Simulation summary

Crystal, Symmetry, System, Method, Formation energy E_f [eV]
tetragonal La12Y3Sc, "P4/mmm, tetragonal", "neutral point defect V_Y (site 2 of 2), 32-site supercell, all Δμ = 0 relative to the elemental phases", GGA-PBEsol, 1.5